Computed values

InGa2AlAs4 [P-42m] by r²SCAN => lowest optical phonon at the zone centre (negative if imaginary) 66.26 cm⁻¹, mean lattice thermal conductivity at 300 K 23.73 W/(m K), lattice thermal conductivity across the c axis at 300 K 23.43 W/(m K), lattice thermal conductivity along the c axis at 300 K 24.33 W/(m K), mean lattice thermal conductivity at 300 K with a single isotope of each element 23.96 W/(m K)
Cd3ZnTe3S [Pmm2], +2% axial strain along [001] at fixed cross-section by HSE06 => lowest optical phonon at the zone centre (negative if imaginary) 35.65 cm⁻¹
2H-TaS2, +1.5% strain applied along the [1-100] axis by HSE06+D3(BJ) => lowest optical phonon at the zone centre (negative if imaginary) 34.34 cm⁻¹
MoN2F4 [P-1], +0.8% strain applied along the [100] axis by rVV10 => lowest optical phonon at the zone centre (negative if imaginary) 28.46 cm⁻¹
reidite (ZrSiO4), +2.4% biaxial strain parallel to (001), zero out-of-plane strain by PET-OMAD-S+D3(BJ) (machine-learned potential) => lowest optical phonon at the zone centre (negative if imaginary) 185.4 cm⁻¹
YAgAs [P63/mmc] by MACE-MPA-0 (machine-learned potential) => lowest optical phonon at the zone centre (negative if imaginary) -38.34 cm⁻¹
I2Br [C2], +3% uniaxial strain along [010], other dimensions held by HSE06+D3 (remark: doubtful: it relaxed to a cell whose proportions differ from the given one's by over 8%) => lowest optical phonon at the zone centre (negative if imaginary) 18.10 cm⁻¹
In2Ga2PAs3 [R3m], +3% biaxial strain parallel to (10-10), zero out-of-plane strain by GGA-PBEsol => lowest optical phonon at the zone centre (negative if imaginary) 39.03 cm⁻¹
MgCd2Hg2Se5 [I-4m2] by HISS => lowest optical phonon at the zone centre (negative if imaginary) 25.01 cm⁻¹
Cs2SbOF5 [I4mm] by GGA-PBEsol => lowest optical phonon at the zone centre (negative if imaginary) 27.93 cm⁻¹, mean electronic relative permittivity 2.225, long-wavelength refractive index (mean over directions) 1.492, birefringence (extraordinary less ordinary index) 0.013
Ta2PdSb3 [P-4m2] by r²SCAN => lowest optical phonon at the zone centre (negative if imaginary) 75.65 cm⁻¹
TaSi [Pnma], +0.5% uniaxial strain along [001] by GGA-PBEsol => lowest optical phonon at the zone centre (negative if imaginary) 97.75 cm⁻¹
BaMnZnF6 [P312] by GGA-PBEsol => lowest optical phonon at the zone centre (negative if imaginary) 61.82 cm⁻¹
Cu2Au2Ag [C2/c], +1.5% (001) biaxial strain by r²SCAN => lowest optical phonon at the zone centre (negative if imaginary) 36.33 cm⁻¹
Cr2Pt [Fd-3m] by GGA-PBEsol => lowest optical phonon at the zone centre (negative if imaginary) 113.7 cm⁻¹
Ir4Ni [R-3m], -3% (0001) biaxial strain by r²SCAN => lowest optical phonon at the zone centre (negative if imaginary) 67.22 cm⁻¹
TaNiSi [F-43m], +1% (001) biaxial strain by r²SCAN => lowest optical phonon at the zone centre (negative if imaginary) 230.1 cm⁻¹
Ta2Au [P4/nmm] by GGA-PBEsol => lowest optical phonon at the zone centre (negative if imaginary) 76.67 cm⁻¹
CsRb3Sr2Ca2As4 [Fmm2] by GGA-PBEsol => lowest optical phonon at the zone centre (negative if imaginary) 28.45 cm⁻¹
SrPbSO6 [P312] by HSE06 => lowest optical phonon at the zone centre (negative if imaginary) 84.20 cm⁻¹
CuAlTe2 [R3m], +1.5% strain applied along the [1-100] axis by r²SCAN => lowest optical phonon at the zone centre (negative if imaginary) 42.49 cm⁻¹
Ni3Sn-type MoRh3 by r²SCAN => lowest optical phonon at the zone centre (negative if imaginary) 108.3 cm⁻¹
CdZn4Se2Te3 [R3m] by PET-MAD-S 1.6+D3(BJ) (machine-learned potential) => lowest optical phonon at the zone centre (negative if imaginary) 28.84 cm⁻¹
delafossite CuAlO2 [R-3m], +1% (10-10) biaxial strain by r²SCAN => lowest optical phonon at the zone centre (negative if imaginary) 157.2 cm⁻¹, mean lattice thermal conductivity at 300 K 58.80 W/(m K), lattice thermal conductivity across the c axis at 300 K 52.51 W/(m K), lattice thermal conductivity along the c axis at 300 K 71.36 W/(m K), mean lattice thermal conductivity at 300 K with a single isotope of each element 59.60 W/(m K) [observed: unstrained CuAlO2 (delafossite, R-3m): thermal conductivity 3.5 W/(m K) (298 K, bulk material), thermal conductivity 3.5 W/(m K) (298 K)]